Computed values

Crystal, Symmetry, Case, Functional, Remark, Result
cubic PbHf3, No. 221, -, r²SCAN, -, density of electronic states g(E) within roughly 0.2 eV on either side of the Fermi level 0.776 states/eV per atom; average electron speed at the Fermi level 3.174 10⁵ m/s
hexagonal CdTi4C2As, No. 187, with the lattice vectors of Hf4CdC2As, vdW-DF3-opt2, -, density of electronic states g(E) within roughly 0.2 eV on either side of the Fermi level 0.825 states/eV per atom
tetragonal CuV, No. 123, -, v2-sregTM, -, density of electronic states g(E) within roughly 0.2 eV on either side of the Fermi level 1.236 states/eV per atom; average electron speed at the Fermi level 3.700 10⁵ m/s
tetragonal PtCaN, No. 131, -, AM05, -, density of electronic states g(E) within roughly 0.2 eV on either side of the Fermi level 0.296 states/eV per atom
rhombohedral Zr3CO, No. 148, with the lattice vectors of Zr3NO, r²SCAN, -, density of electronic states g(E) within roughly 0.2 eV on either side of the Fermi level 0.395 states/eV per atom
Hf3VFe4, P4/mmm, -, PBEsol, -, density of electronic states g(E) within roughly 0.2 eV on either side of the Fermi level 0.701 states/eV per atom; spin polarization P close to the Fermi level 50.27 %; largest local magnetic moment (spin contribution) 0.702 μ_B; E_MAE (easy axis > 0) 0.010 meV/atom; magnetocrystalline anisotropy energy per unit volume (positive values favor an easy axis) 0.113 MJ/m³; M_orb for the most magnetic atomic species 0.009 μ_B
orthorhombic ordered PbMg0.5Zn0.5Se2, No. 47, with the lattice vectors of Pb2CdZnSe4, WC, -, density of electronic states g(E) within roughly 0.2 eV on either side of the Fermi level 0.164 states/eV per atom
orthorhombic Cu3Pt, No. 25, -, WC, -, density of electronic states g(E) within roughly 0.2 eV on either side of the Fermi level 0.364 states/eV per atom
tetragonal Ni4Pt3Mn, No. 123, "biaxial ε_∥ = -0.5%, (001) plane", r²SCAN, not the ground state, density of electronic states g(E) within roughly 0.2 eV on either side of the Fermi level 0.792 states/eV per atom; spin polarization P close to the Fermi level -56.05 %; largest local magnetic moment (spin contribution) 3.784 μ_B; M_orb for the most magnetic atomic species 0.010 μ_B; strain energy per atom 0.432 meV/atom; average in-plane stress (σ_xx + σ_yy)/2 (tensile > 0) -0.990 GPa
hexagonal SnIn2P, No. 194, -, LDA, -, density of electronic states g(E) within roughly 0.2 eV on either side of the Fermi level 0.401 states/eV per atom
orthorhombic GaRuLa3, No. 69, shear strain of +4.5% between the [001] and [100] directions, SCAN+rVV10, -, density of electronic states g(E) within roughly 0.2 eV on either side of the Fermi level 0.642 states/eV per atom
Mg5Ru4In, P4/mmm, -, r²SCAN, -, density of electronic states g(E) within roughly 0.2 eV on either side of the Fermi level 0.863 states/eV per atom; G_Hill 43.33 GPa; aggregate Young's modulus Y (VRH) 112.3 GPa; C11 124.7 GPa; C12 94.56 GPa; C13 69.14 GPa
NbSe2, P42/mnm, -, rSCAN, -, density of electronic states g(E) within roughly 0.2 eV on either side of the Fermi level 0.549 states/eV per atom
cubic TaZrSr2O6, No. 225, -, PBEsol, -, density of electronic states g(E) within roughly 0.2 eV on either side of the Fermi level 0.191 states/eV per atom; G_Hill 82.44 GPa; aggregate Young's modulus Y (VRH) 214.5 GPa; C11 373.7 GPa; C12 82.65 GPa; C44 55.27 GPa
rhombohedral Sb2B3N3P2, No. 160, -, vdW-DF-C09, -, density of electronic states g(E) within roughly 0.2 eV on either side of the Fermi level 0.223 states/eV per atom
Sr2LaWO6, C2/m, +1% biaxial strain in the (001) plane, AM05, -, density of electronic states g(E) within roughly 0.2 eV on either side of the Fermi level 0.418 states/eV per atom